| formula | space group | system | theory | result |
|---|---|---|---|---|
| rhombohedral ordered Ga0.5In0.5S0.5Se0.5 | R3m | - | PET-OMat-S (machine-learned potential) | min. optical phonon freq. at Γ (imag. as negative) 53.70 cm^-1 |
| orthorhombic ordered Cd0.25Hg0.25Zn0.5S | Amm2 | - | r2SCAN | calculated bandgap 1.3 eV |
| tetragonal AgH4MoNO4 | I-4 | - | rVV10 | E_f -1.0 eV/atom |
| monoclinic AlPS2Se2 | C2 | - | PBEsol | compression modulus 23 GPa |
| trigonal ZrSiC2 | P3m1 | at 10 gigapascals | PBEsol | min. optical phonon freq. at Γ (imag. as negative) 161.8 cm^-1 |
| orthorhombic PtNiGeSi | Pmm2 | - | r2SCAN | atomic volume 14 Å^3/atom |
| orthorhombic NbZrTa2N4 | Pmm2 | at the lattice parameters of HfZrTa2N4 | PBEsol | DOS within ~0.2 eV of E_F 0.327 states/eV per atom |
| CdBe4S2Se3 | Imm2 | - | PBEsol | atomic volume 18 Å^3/atom |